Simulation summary

Crystal & Symmetry & Functional & Result \\
\hline
ordered CaPd$_2$Si$_{0.5}$Ge$_{0.5}$As & Amm2 & PET-MAD-S 1.6 (machine-learned potential) & Hill shear modulus 31.82 GPa; Hill-averaged Young's modulus 85.63 GPa; ω$_{max}$(Γ) of the simulation cell 338.9 cm⁻¹; enthalpy of mixing ΔH$_{mix}$ from the I4mm end members CaPd$_2$SiAs and CaPd$_2$GeAs -1.088 meV atom⁻¹; Voigt-Reuss-Hill Poisson ratio ν$_{VRH}$ 0.346; aggregate compressional wave velocity V$_P$ 4.448 km s⁻¹ \\
ClLaO$_3$Se & P2$_1$/m & LDA & Hill shear modulus 11.77 GPa; Hill-averaged Young's modulus 32.21 GPa; Voigt-Reuss-Hill Poisson ratio ν$_{VRH}$ 0.369; aggregate compressional wave velocity V$_P$ 3.906 km s⁻¹; shear sound speed (polycrystalline) 1.782 km s⁻¹ \\
HfTi3S8 & R-3m & LDA & Hill shear modulus 32.42 GPa; Hill-averaged Young's modulus 81.45 GPa; Voigt-Reuss-Hill Poisson ratio ν$_{VRH}$ 0.256; aggregate compressional wave velocity V$_P$ 4.812 km s⁻¹; shear sound speed (polycrystalline) 2.755 km s⁻¹; Debye temperature from elastic constants 343.0 K \\
PtRuY$_2$Zn & Imm2 & PET-OMat-S (machine-learned potential) & Hill shear modulus 34.29 GPa; Hill-averaged Young's modulus 93.00 GPa; Voigt-Reuss-Hill Poisson ratio ν$_{VRH}$ 0.356; aggregate compressional wave velocity V$_P$ 4.179 km s⁻¹; shear sound speed (polycrystalline) 1.977 km s⁻¹; Debye temperature from elastic constants 242.3 K \\
CuRuSnTi & I$\bar{4}$m2 & PET-OMAD-S (machine-learned potential) & Hill shear modulus 37.94 GPa; Hill-averaged Young's modulus 105.8 GPa; c$_{11}$ 206.9 GPa; c$_{12}$ 133.9 GPa; c$_{13}$ 159.5 GPa; c$_{33}$ 194.4 GPa \\
HfRuIrAl & F-43m & LDA & Hill shear modulus 124.9 GPa; Hill-averaged Young's modulus 320.1 GPa; c$_{11}$ 415.7 GPa; c$_{12}$ 158.6 GPa; c$_{44}$ 122.5 GPa; Voigt-Reuss-Hill Poisson ratio ν$_{VRH}$ 0.282 \\
ordered In$_{0.2}$Al$_{0.8}$P & I$\bar{4}$ & SevenNet-l3i5 (machine-learned potential) & Hill shear modulus 38.58 GPa; Hill-averaged Young's modulus 98.89 GPa; c$_{11}$ 118.0 GPa; c$_{12}$ 48.40 GPa; c$_{13}$ 59.01 GPa; c$_{33}$ 109.9 GPa \\
ordered W$_{0.2}$Mo$_{0.8}$C & P$\bar{6}$m2 & MACE-MPA-0 (machine-learned potential) & Hill shear modulus 166.2 GPa; Hill-averaged Young's modulus 436.6 GPa; c$_{11}$ 602.7 GPa; c$_{12}$ 238.9 GPa; c$_{13}$ 263.4 GPa; c$_{33}$ 800.1 GPa \\